{"formula": "PtPd3", "sg": "#187", "case": "Au_Pt, 25% Au", "xc": "HSE06 hybrid DFT", "DOS near EF (about ±0.4 eV) [states/eV per atom]": 1.237}